{"formula": "amorphous InGaZnO4 of low density (5.53 g/cm³)", "case": "Zn atom (bonded to 4 O; 3.15 Å from the defect) at an O vacancy (charge 0; the missing O was bonded to 1 In, 1 Ga and 1 Zn; nearest metals Ga at 1.6 Å, In at 1.8 Å, Zn at 1.9 Å, Zn at 3.1 Å and Zn at 3.1 Å)", "xc": "r2SCAN", "remark": "not checked against measurements; a learned potential made the glass; includes a lasting rearrangement of the glass; with the core hole its sign may differ", "initial-state Zn 1s core-level shift (CLS) from the mean Zn binding energy in the defect-free film [eV]": 0.13, "initial-state Zn 1s core-level binding energy shift relative to the same atom in the defect-free structure [eV]": -0.20}
{"formula": "amorphous In-Ga-Zn oxide (In:Ga:Zn = 1:1:2)", "case": "Zn atom (bonded to 4 O; 2.27 Å from the defect) at interstitial H (charge -1; as H on metal; nearest metals Zn at 1.7 Å, In at 1.9 Å, Zn at 2.3 Å, Zn at 2.9 Å and Ga at 3.1 Å)", "xc": "r2SCAN", "remark": "not checked against measurements; a learned potential made the glass; usually not the lowest form at this charge; includes a lasting rearrangement of the glass; without the cell's charged background, about 0.2 eV higher per unit of positive charge; with the core hole its sign may differ", "initial-state Zn 1s core-level shift (CLS) from the mean Zn binding energy in the defect-free film [eV]": 0.32, "initial-state Zn 1s core-level binding energy shift relative to the same atom in the defect-free structure [eV]": -0.25}
{"formula": "amorphous Ga-Zn oxide (Ga:Zn = 1:2)", "case": "Zn atom (neighbours O at 1.91, 1.92 and 1.95 Å; H at 1.66 Å; nearest metal Zn at 2.81 Å; 1.66 Å from the defect) at an O vacancy holding two H (charge 0; as two H on metals; the missing O was bonded to 2 Ga and 1 Zn; nearest metals Ga at 1.8 Å, Zn at 2.0 Å, Zn at 2.5 Å, Zn at 2.6 Å and Zn at 3.5 Å)", "xc": "r2SCAN", "remark": "not checked against measurements; a learned potential made the glass; includes a lasting rearrangement of the glass; with the core hole its sign may differ", "initial-state Zn 1s core-level shift (CLS) from the mean Zn binding energy in the defect-free film [eV]": 0.11, "initial-state Zn 1s core-level binding energy shift relative to the same atom in the defect-free structure [eV]": -0.12}
{"formula": "In-Zn-O in the amorphous phase (In:Zn at. ratio 1:3)", "case": "Zn atom (bonded to 5 O; 3.95 Å from the defect) at an O vacancy (charge +2; the missing O was bonded to 1 In and 3 Zn; nearest metals Zn at 1.9 Å, In at 2.6 Å, Zn at 2.7 Å, Zn at 2.7 Å and Zn at 3.1 Å)", "xc": "r2SCAN", "remark": "not checked against measurements; a learned potential made the glass; without the cell's charged background, about 0.2 eV higher per unit of positive charge; with the core hole its sign may differ", "initial-state Zn 1s core-level shift (CLS) from the mean Zn binding energy in the defect-free film [eV]": -0.15, "initial-state Zn 1s core-level binding energy shift relative to the same atom in the defect-free structure [eV]": 0.11}
{"formula": "In-Zn-O in the amorphous phase (In:Zn at. ratio 1:2)", "case": "Zn atom (bonded to 5 O; to 4 O without the defect; 3.97 Å from the defect) at interstitial H (charge -1; as a hydroxyl; nearest metals Zn at 2.4 Å, In at 2.4 Å, In at 2.8 Å, Zn at 3.0 Å and In at 3.0 Å)", "xc": "r2SCAN", "remark": "not checked against measurements; a learned potential made the glass; it may ionize in a larger cell; metals trap two of the electrons, and in HSE06 such forms are almost never as stable as charge +1; without the cell's charged background, about 0.2 eV higher per unit of positive charge; with the core hole its sign may differ", "initial-state Zn 1s core-level shift (CLS) from the mean Zn binding energy in the defect-free film [eV]": 0.04, "initial-state Zn 1s core-level binding energy shift relative to the same atom in the defect-free structure [eV]": -0.01}
{"formula": "amorphous multicomponent oxide with In, Ga and Zn cations in a mole ratio of 1:3:6", "case": "Zn atom (bonded to 4 O; 3.57 Å from the defect) at an O vacancy (charge 0; the missing O was bonded to 1 In, 2 Ga and 1 Zn; nearest metals Ga at 1.7 Å, Ga at 1.7 Å, Zn at 1.8 Å, In at 2.7 Å and Ga at 3.2 Å)", "xc": "r2SCAN", "remark": "not checked against measurements; a learned potential made the glass; with the core hole its sign may differ", "initial-state Zn 1s core-level shift (CLS) from the mean Zn binding energy in the defect-free film [eV]": -0.12, "initial-state Zn 1s core-level binding energy shift relative to the same atom in the defect-free structure [eV]": 0.09}
{"formula": "amorphous multicomponent oxide with In, Ga and Zn cations in a mole ratio of 4:1:1", "case": "Zn atom (bonded to 5 O; 3.68 Å from the defect) at interstitial H (charge +1; as a hydroxyl; nearest metals Ga at 2.4 Å, In at 2.6 Å, In at 2.6 Å, In at 2.9 Å and Ga at 3.2 Å)", "xc": "r2SCAN", "remark": "not checked against measurements; a learned potential made the glass; without the cell's charged background, about 0.2 eV higher per unit of positive charge; with the core hole its sign may differ", "initial-state Zn 1s core-level shift (CLS) from the mean Zn binding energy in the defect-free film [eV]": -0.12, "initial-state Zn 1s core-level binding energy shift relative to the same atom in the defect-free structure [eV]": 0.00}
{"formula": "amorphous In-Ga-Zn oxide (In:Ga:Zn = 1:1:4)", "case": "Zn atom (bonded to 4 O; 3.57 Å from the defect) at interstitial H (charge -1; as H on metal; nearest metals Zn at 1.6 Å, Zn at 2.0 Å, Zn at 2.5 Å, Zn at 2.7 Å and Zn at 3.1 Å)", "xc": "r2SCAN", "remark": "not checked against measurements; a learned potential made the glass; usually not the lowest form at this charge; without the cell's charged background, about 0.2 eV higher per unit of positive charge; with the core hole its sign may differ", "initial-state Zn 1s core-level shift (CLS) from the mean Zn binding energy in the defect-free film [eV]": 0.17, "initial-state Zn 1s core-level binding energy shift relative to the same atom in the defect-free structure [eV]": -0.03}
{"formula": "amorphous multicomponent oxide with In, Ga and Zn cations in a mole ratio of 5:1:6", "case": "Zn atom (bonded to 5 O; to 4 O without the defect; 2.36 Å from the defect) at interstitial H (charge -1; as a hydroxyl; nearest metals Zn at 2.3 Å, Zn at 2.4 Å, Zn at 2.8 Å, Zn at 2.8 Å and In at 2.8 Å)", "xc": "r2SCAN", "remark": "not checked against measurements; a learned potential made the glass; it may ionize in a larger cell; metals trap two of the electrons, and in HSE06 such forms are almost never as stable as charge +1; includes a lasting rearrangement of the glass; without the cell's charged background, about 0.2 eV higher per unit of positive charge; with the core hole its sign may differ", "initial-state Zn 1s core-level shift (CLS) from the mean Zn binding energy in the defect-free film [eV]": -0.02, "initial-state Zn 1s core-level binding energy shift relative to the same atom in the defect-free structure [eV]": -0.21}
{"formula": "amorphous In-Ga-Zn oxide (In:Ga:Zn = 3:1:2)", "case": "Zn atom (bonded to 5 O; 3.76 Å from the defect) at an O vacancy holding one H (charge -1; as H on metal; the missing O was bonded to 2 In and 2 Zn; nearest metals In at 1.3 Å, In at 1.7 Å, In at 2.8 Å, Zn at 3.8 Å and Ga at 3.8 Å)", "xc": "r2SCAN", "remark": "not checked against measurements; a learned potential made the glass; metals trap two of the electrons, and in HSE06 such forms are almost never as stable as charge +1; without the cell's charged background, about 0.2 eV higher per unit of positive charge; with the core hole its sign may differ", "initial-state Zn 1s core-level shift (CLS) from the mean Zn binding energy in the defect-free film [eV]": -0.59, "initial-state Zn 1s core-level binding energy shift relative to the same atom in the defect-free structure [eV]": -0.15}
{"formula": "amorphous multicomponent oxide with In, Ga and Zn cations in a mole ratio of 2:1:2", "case": "Zn atom (bonded to 4 O; 3.50 Å from the defect) at interstitial H (charge -1; as H on metal; nearest metals In at 1.9 Å, In at 2.0 Å, Zn at 3.1 Å, Zn at 3.3 Å and Zn at 3.5 Å)", "xc": "r2SCAN", "remark": "not checked against measurements; a learned potential made the glass; usually not the lowest form at this charge; includes a lasting rearrangement of the glass; without the cell's charged background, about 0.2 eV higher per unit of positive charge; with the core hole its sign may differ", "initial-state Zn 1s core-level shift (CLS) from the mean Zn binding energy in the defect-free film [eV]": -0.63, "initial-state Zn 1s core-level binding energy shift relative to the same atom in the defect-free structure [eV]": -0.07}
{"formula": "In-Zn-O in the amorphous phase (In:Zn at. ratio 1:1)", "case": "Zn atom (bonded to 4 O; 3.72 Å from the defect) at interstitial H (charge -1; as a hydroxyl; nearest metals In at 2.6 Å, In at 2.7 Å, In at 2.7 Å, Zn at 2.9 Å and Zn at 3.1 Å)", "xc": "r2SCAN", "remark": "not checked against measurements; a learned potential made the glass; metals trap two of the electrons, and in HSE06 such forms are almost never as stable as charge +1; includes a lasting rearrangement of the glass; without the cell's charged background, about 0.2 eV higher per unit of positive charge; with the core hole its sign may differ", "initial-state Zn 1s core-level shift (CLS) from the mean Zn binding energy in the defect-free film [eV]": 0.12, "initial-state Zn 1s core-level binding energy shift relative to the same atom in the defect-free structure [eV]": 0.41}
{"formula": "amorphous multicomponent oxide with In, Ga and Zn cations in a mole ratio of 5:1:3", "case": "Zn atom (bonded to 3 O; 3.06 Å from the defect) at an O vacancy holding two H (charge 0; as two H on metals; the missing O was bonded to 2 In and 1 Zn; nearest metals In at 2.1 Å, In at 2.1 Å, Zn at 2.2 Å, In at 3.2 Å and Zn at 3.2 Å)", "xc": "r2SCAN", "remark": "not checked against measurements; a learned potential made the glass; with the core hole its sign may differ", "initial-state Zn 1s core-level shift (CLS) from the mean Zn binding energy in the defect-free film [eV]": 0.80, "initial-state Zn 1s core-level binding energy shift relative to the same atom in the defect-free structure [eV]": -0.16}
{"formula": "amorphous multicomponent oxide with In, Ga and Zn cations in a mole ratio of 3:2:1", "case": "Zn atom (bonded to 4 O and 1 H; to 5 O without the defect; 1.92 Å from the defect) at an O vacancy holding two H (charge +2; as one H on metal and a hydroxyl; the missing O was bonded to 2 In and 1 Zn; nearest metals In at 1.9 Å, Zn at 2.3 Å, In at 2.6 Å, Ga at 2.9 Å and Ga at 3.3 Å)", "xc": "r2SCAN", "remark": "not checked against measurements; a learned potential made the glass; without the cell's charged background, about 0.2 eV higher per unit of positive charge; with the core hole its sign may differ", "initial-state Zn 1s core-level shift (CLS) from the mean Zn binding energy in the defect-free film [eV]": 0.07, "initial-state Zn 1s core-level binding energy shift relative to the same atom in the defect-free structure [eV]": 0.69}
{"formula": "In-Zn-O in the amorphous phase (In:Zn at. ratio 1:5)", "case": "Zn atom (bonded to 4 O; 3.83 Å from the defect) at interstitial H (charge -1; as H on metal; nearest metals Zn at 1.6 Å, Zn at 1.7 Å, Zn at 2.7 Å, Zn at 2.7 Å and Zn at 2.8 Å)", "xc": "r2SCAN", "remark": "not checked against measurements; a learned potential made the glass; usually not the lowest form at this charge; without the cell's charged background, about 0.2 eV higher per unit of positive charge; with the core hole its sign may differ", "initial-state Zn 1s core-level shift (CLS) from the mean Zn binding energy in the defect-free film [eV]": -0.17, "initial-state Zn 1s core-level binding energy shift relative to the same atom in the defect-free structure [eV]": 0.10}